Calculated properties

formula	space group	theory	remark	result
MgSn₂O₄	R3m	SevenNet-0 (machine-learned potential)	-	energy relative to the Imma structure 113.0 meV/atom
WSeTe	P3m1	rev-vdW-DF2	doubtful	computed band gap 0.3 eV
Cu2CdGeO4	P-3m1	DFT-PBE	-	magnetic moment 0.1 μB per atom
fcc tantalum	-	DFT (LDA)	-	density of states within about 0.2 eV of the Fermi level 1.194 states/eV per atom; mean Fermi velocity 5.885 10⁵ m/s